DFT results

Within harmonic transition-state theory on rev-vdW-DF2, the reaction H2O* → OH* + H* on Ru(10-15) precovered with 13.3 O per nm² (1.35 nm² cell) (remark: this method missed its lab check on clean surfaces' barriers; the barrier may be too high, as the path starts above the reactants' lowest state; the layer rearranges into a higher form than its reference, and a lower one may exist; the search may have missed a lower arrangement of the layer) is found to have a log10(sr) at 300 °C, with sr the reactive sticking coefficient without blocking by the layer of -13.6.
the dissociation of adsorbed MoO₂Br₂ into adsorbed MoOBr₂ and O on Br-precovered Mo(110) (3.6 Br atoms per nm²) (1.12 nm² surface supercell) was studied in harmonic transition-state theory on r²SCAN+rVV10//rev-vdW-DF2 (remark: the same calculation in rev-vdW-DF2 missed its lab check on clean surfaces' barriers; the layer rearranges into a higher form than its reference, and a lower one may exist; may be too fast, as any rise to the separated fragments isn't counted), where its log10(sr) at 300 °C, with sr the reactive sticking coefficient without blocking by the layer equals 0.0.
Within harmonic transition-state theory on RPBE//rev-vdW-DF2, the reaction Ni(CO)4* → Ni(CO)3* + CO* on Al/Ni-terminated NiAl(110) precovered with 4.3 CO per nm² (0.94 nm² surface supercell) (remark: any barrier to entering the layer is left out; may be too fast, as any rise to the separated fragments isn't counted) is found to have a log10(sr) at 300 °C, with sr the reactive sticking coefficient without blocking by the layer of -15.7.
Within harmonic transition-state theory on RPBE//rev-vdW-DF2, the reaction Al(C2H5)3* → Al(C2H5)2* + C2H5* on Al-terminated RuAl(100) precovered with 1.9 tmm per nm² (1.07 nm² cell, tmm: trimethylenemethane) (remark: the barrier may be too high, as the path starts above the reactants' lowest state; may be too fast, as any rise to the separated fragments isn't counted) is found to have a log10(sr) at 300 °C, with sr the reactive sticking coefficient without blocking by the layer of -19.5.
the reaction Ir(EtCp)(cod)* → Ir(cyclo[C(CHCH3)CHCHCHCH])(cod)* + H* on Ir(111) precovered with 5.6 NH per nm² (1.61 nm² cell, cod: 1,5-cyclooctadiene) was studied in harmonic transition-state theory on RPBE//rev-vdW-DF2 (remark: the layer has a lower arrangement that the search missed; the layer rearranges into a lower form than its reference; the search may have missed a lower arrangement of the layer; may be too fast, as any rise to the separated fragments isn't counted), where its log10(sr) at 300 °C, with sr the reactive sticking coefficient without blocking by the layer equals -22.2.
Within harmonic transition-state theory on r²SCAN+rVV10//rev-vdW-DF2, the dissociation of adsorbed Si₂H₆ into adsorbed SiH₃SiH₂ and H on Cl-precovered Rh(111) (6.0 Cl atoms per nm²) (1.01 nm² surface supercell) (remark: the same calculation in rev-vdW-DF2 missed its lab check on clean surfaces' barriers; the saddle has no imaginary mode on a rigid slab; the saddle is mainly another motion than the bond's breaking; the slab's lower magnetic state isn't used) is found to have a log10(sr) at 300 °C, with sr the reactive sticking coefficient without blocking by the layer of -0.6.
the splitting of adsorbed SiCl₃I into adsorbed SiCl₃ and one iodine adatom on the silicon-terminated (101̄1) plane of hexagonal MoSi₂ was studied in harmonic transition-state theory on RPBE//rev-vdW-DF2, where its log10 of the reactive sticking coefficient at 300 °C equals -11.9.
Within harmonic transition-state theory on optB88-vdW//rev-vdW-DF2, the reaction TiCpCl3* → Ti(cyclo[CCHCHCHCH])Cl3* + H* on Si-terminated C54-TiSi2(111) precovered with 8.8 Cl per nm² (1.36 nm² surface supercell) (remark: the same calculation in rev-vdW-DF2 missed its lab check on clean surfaces' barriers; the barrier may be too high, as the path starts above the reactants' lowest state; the surface itself rearranges; counts from the reactant's rearranged layer; the top may be too high, as its layer is in a higher form than the reactant's; the search may have missed a lower arrangement of the layer; may include a further rebuilding of the surface; may be too fast, as any rise to the separated fragments isn't counted) is found to have a log10(sr) at 300 °C, with sr the reactive sticking coefficient without blocking by the layer of -19.6.